We ran DFT (LDA) on RbF (space group Fm3̄m, cubic) (+1% uniaxial strain along [110]) and found that its crystal density is 4.233 g/cc, its ⟨dNN⟩ is 2.732 Å, its shortest F–neighbor distance in the first coordination shell is 2.732 Å, its maximum first-shell bond length around fluorine is 2.739 Å and its mean lateral strain ε_lat is -0.351 %. Experimentally, unstrained RbF (NaCl structure, Fm-3m) has a density of 3.844 g/cm³ (298 K, X-ray density, X-ray diffraction).